r2SCAN+rVV10 gives Mg at infinite dilution in Bi₃Te₂S [#164] (remark: it replaces Bi; with a chemical potential of 0.0 eV for the replaced atom) a solution energy relative to the elemental solute of -1.92 eV.